DFT results

Calculations on Mn₂CoPtNi₁₂ (No. 139) with PBE (remark: doubtful: it includes the strain energy of another functional's geometry) yield a formation enthalpy of -0.05 eV atom⁻¹. Calculations on KNaTiO3 (C2/c) (-3% uniaxial strain along [010]) with PET-OMAD-S (machine-learned potential) yield a ΔE vs. the undeformed cell of 3.563 meV atom⁻¹ and a σ (uniaxial, tension positive) of -2.748 GPa. Calculations on KBaZrNbO₆ (No. 216) ((001) biaxial strain, ε = -0.8%) with PBEsol yield a static dielectric constant ε0 of 133.4. Calculations on Ca₂CoCrO₅ (No. 9) with PBE+U yield an atomic volume of 12.5 Å³ per atom. With PW91, we obtain for Al₃P₂As (No. 156) ((0001) biaxial strain, ε = -3.6%) a ΔE vs. the undeformed cell of 32.51 meV atom⁻¹ and an average in-plane stress (σxx + σyy)/2 (tensile > 0) of -6.981 GPa. Calculations on SrPbTi2O6 (P4/mmm) with HSE06 yield a theoretical smallest direct gap of 3.425 eV. With LDA, we obtain for B3 zinc oxide a Hill-averaged shear modulus GH of 39.69 GPa, an E_Hill of 109.9 GPa, a single-crystal elastic constant C11 of 183.8 GPa, a single-crystal elastic constant C12 of 145.6 GPa and a single-crystal elastic constant C44 of 64.38 GPa. When ZnO (P63mc) is measured, the Young's modulus is 122 GPa (single crystal). When ZnO (hexagonal, P63mc) is measured, the shear modulus is 45 GPa (polycrystal, 293 K). Calculations on Li₂F (No. 164) (+1.6% [112̄0] uniaxial strain, lateral dimensions fixed) with PBE yield a ΔE vs. the undeformed cell of 0.704 meV atom⁻¹ and a σ (uniaxial, tension positive) of 1.105 GPa. Calculations on a two-dimensional crystal of CrGeTe₃ (chromium germanium telluride) (under an in-plane biaxial strain of +1.2%) with PBE yield an electron affinity of 4.60 eV. With vdW-DF-cx, we obtain for Cr₂AgTe₄ (No. 227) ((001) biaxial strain, ε = +1%) a net magnetic moment μ of 0.78 μB/atom. With LDA, we obtain for a sheet of HfPtS2Se2 a directionally averaged hole effective mass (harmonic mean) of 0.289 m_e. Calculations on Ga₃AlO₆ (No. 8) ((001) in-plane biaxial strain of +3%, no out-of-plane cell relaxation) with PBEsol yield a ΔE vs. the undeformed cell of 20.47 meV atom⁻¹ and an average in-plane stress (σxx + σyy)/2 (tensile > 0) of 11.06 GPa.